With r²SCAN, we obtain for WB4 (Immm) a Debye temperature from elastic constants of 872.6 K.
With PET-MAD-S 1.6 (machine-learned potential), we obtain for Sn3CSi12 (Fmm2) a Debye temperature from elastic constants of 457.9 K.
Calculations on La6As2S (C2/m) with r²SCAN yield a Debye temperature from elastic constants of 201.6 K.
Calculations on Ba3Zn2SnPb3 (Cm) with PET-OMAD-S (machine-learned potential) yield a Debye temperature from elastic constants of 154.8 K.
With MACE-MPA-0 (machine-learned potential), we obtain for Ga5PAs2Sb2 (Cm) a Debye temperature from elastic constants of 275.6 K.
Calculations on Ba4Sr3CaTe8 (R-3m) with PET-MAD-S 1.6 (machine-learned potential) yield a Debye temperature from elastic constants of 193.9 K.
Calculations on ScPt2Zn (I-4m2) with PBEsol yield a Debye temperature from elastic constants of 272.7 K.
With GFN1-xTB (tight binding), we obtain for GaAl3P2As2 (Amm2) a Debye temperature from elastic constants of 370.0 K.
With PET-OMAD-S (machine-learned potential), we obtain for Sn6Te3Se2 (C2/m) a Debye temperature from elastic constants of 143.4 K.
Calculations on Ca2PtAs2 (C2/m) with PBEsol yield a Debye temperature from elastic constants of 264.2 K.
With PBEsol, we obtain for La2Ti2O7 (C2/m) a Debye temperature from elastic constants of 314.4 K.
With PBEsol, we obtain for RhCu5 (Cmmm) a Debye temperature from elastic constants of 353.0 K.
Calculations on Rb2K2Zn2SiGe (Amm2) with vdW-DF2 yield a Debye temperature from elastic constants of 153.9 K.
Calculations on MgOsO4 (P2/c) with MACE-MPA-0 (machine-learned potential) yield a Debye temperature from elastic constants of 413.0 K.
Calculations on In4GaPAs4 (Cm) with MACE-MPA-0 (machine-learned potential) yield a Debye temperature from elastic constants of 237.3 K.
With PET-OMat-S (machine-learned potential), we obtain for Ag3PTe4 (Pmn21) a Debye temperature from elastic constants of 145.5 K.